First-principles data

full-Heusler Ni2HfSn (space group Fm-3m)
functional: r2SCAN+rVV10
ΔE_f: -0.51 eV/atom

tetragonal Mn2Sb (space group P4/nmm)
functional: r2SCANh
ΔE_f: -0.21 eV/atom
lab value: formation enthalpy -7.8 kcal/mol (298 K)

Cs2KMnF6 (space group Fm-3m)
functional: r2SCAN+D3
ΔE_f: -3.08 eV/atom

CsLu7Se11 (space group Cmce)
functional: vdW-DF3-opt2
ΔE_f: -1.81 eV/atom

K3Ta2AsS11 (space group Cc)
functional: r2SCAN+D3
ΔE_f: -0.99 eV/atom

spinel CdIn2O4 (space group Fd-3m)
functional: optB86b-vdW
ΔE_f: -1.58 eV/atom

brown phase BaNd2CuO5
functional: r2SCAN+D3
ΔE_f: -2.91 eV/atom

orpiment (As2S3)
functional: vdW-DF2
ΔE_f: -0.18 eV/atom
lab value: formation enthalpy -85.8 kJ/mol (α, orpiment, 298.15 K)

Ba6BiB3S12 (space group P21/c)
functional: optB86b-vdW
ΔE_f: -1.53 eV/atom

B2 TiNi
functional: rVV10
ΔE_f: -0.36 eV/atom
lab value: formation enthalpy -15.9 kcal/mol (CsCl type, 298 K)

Zn2In2S5 (space group R3m)
functional: PBE
ΔE_f: -0.60 eV/atom

WOF4 (space group P-1)
functional: optB86b-vdW
ΔE_f: -2.67 eV/atom
lab value: WOF4 (monoclinic, C2/m): formation enthalpy -1445 kJ/mol, or -2.496 eV/atom